Compound & Space group & Functional & Bulk modulus B_0 [GPa] \\
\hline
K4Al2Nb11O20F & No. 139 & r2SCAN meta-GGA & 155 \\